{"compound": "Li2LaTa2O7", "space_group": "I4/mmm", "system": "(100) surface", "method": "r²SCAN", "surface energy σ [J m⁻²]": 1.13}
{"compound": "(101)-oriented Ag2BeGeS4 surface", "space_group": "No. 82", "method": "r²SCAN", "surface energy σ [J m⁻²]": 0.46}
{"compound": "(001)-oriented SrGa4Se7 surface", "space_group": "No. 7", "method": "r2SCAN+rVV10", "remark": "may be polar", "surface energy σ [J m⁻²]": 0.47}
{"compound": "(112)-oriented Al2BiSb surface", "space_group": "No. 115", "method": "r2SCAN+rVV10", "surface energy σ [J m⁻²]": 0.67}
{"compound": "(112)-oriented Na3Cd4 surface", "space_group": "No. 71", "method": "r2SCAN+rVV10", "surface energy σ [J m⁻²]": 0.34}
{"compound": "Sc4GeSe2", "space_group": "Cmcm", "system": "(023) surface", "method": "r²SCAN", "surface energy σ [J m⁻²]": 0.87}
{"compound": "(011)-oriented KSb2Se4 surface", "space_group": "No. 2", "method": "r2SCAN+rVV10", "surface energy σ [J m⁻²]": 0.26}
{"compound": "(20-1)-oriented Zn2Sn2Sb3P surface", "space_group": "No. 5", "method": "r2SCAN+rVV10", "surface energy σ [J m⁻²]": 0.72}
{"compound": "(10-10)-oriented ScMgSbTe surface", "space_group": "No. 186", "method": "r2SCAN+rVV10", "surface energy σ [J m⁻²]": 0.72}
{"compound": "(021)-oriented ScHf5Si4 surface", "space_group": "No. 38", "method": "r²SCAN", "surface energy σ [J m⁻²]": 2.16}
{"compound": "(10-10)-oriented LaNi4Cu surface", "space_group": "No. 187", "method": "r²SCAN", "surface energy σ [J m⁻²]": 1.72}
{"compound": "(112)-oriented Mg2SeS surface", "space_group": "No. 115", "method": "r²SCAN", "surface energy σ [J m⁻²]": 0.59}